Calculated properties

Task: estimate the r²SCAN result for CsVBr3 (P63/mmc) (+4.5% biaxial strain in the (10-10) plane) (remark: not the ground state).
Answer: magnetic moment 0.60 μ_B/atom

Q: What does GGA-PBE give for Y2Ti2O3S3 (P-4m2) (remark: doubtful)?
A: The magnetic moment is 0.10 μ_B/atom.